Q: What does LAK on r2SCAN geometries give for an H atom (neighbours In at 1.85 Å (which has 4 O), In at 2.04 Å (5 O); nearest O at 2.71 and 2.75 Å) at an O vacancy holding two H (charge 0; as two H on metals; the missing O was bonded to 2 In, 1 Ga and 1 Zn; nearest metals In at 2.1 Å, In at 2.1 Å, Ga at 2.3 Å, Zn at 2.8 Å and Ga at 3.3 Å) in amorphous In-Ga-Zn oxide (In:Ga:Zn = 3:1:2) (remark: such values missed their lab check, which had only other elements; a learned potential made the glass; includes a lasting rearrangement of the glass)?
A: The ²H C_Q is 0.059 MHz and the electric field gradient asymmetry parameter is 0.19.

Q: What does r2SCAN+rVV10 give for the reaction OH(surface) + 1/2 F2(g) → F(surface) + 1/2 O2(g) + 1/2 H2(g) on hydroxylated anatase TiO2(001), with 4.7 terminal OH per nm², after replacing 1.6 OH per nm² by F (1.28 nm² cell) (remark: not checked against measurements; a rebuilt layer, which a real surface needn't reach)?
A: The mean ΔE_rxn from zero up to this coverage is -0.76 eV.

Q: What does r2SCAN meta-GGA give for a Si dangling bond (backed by three Si) near the interface of HfO2 on Si(001) (0.7 Å into the Si from interface 2, the lower (001) face of Si against HfO2, total charge 0, reaction: Si• + NH3 → Si-NH2 + H) (remark: one path at one site in one model; the released atom ends up bonded, not free; more than one step, with one saddle converged; not checked against measurements)?
A: The apparent activation energy relative to the separated neutral dangling bond and gas-phase NH₃ is 0.37 eV.

Task: estimate the RPBE//rev-vdW-DF2 result for the reaction IrCp(CO)2* + O* → Ir(CO)2* + cyclo[CH(O)CHCHCHCH]* on Ir(211) (remark: a pose with a barely broken bond is lower; a much lower path may exist; only an estimate, as no saddle converged).
Answer: reaction barrier referenced to the separately adsorbed reactants 2.65 eV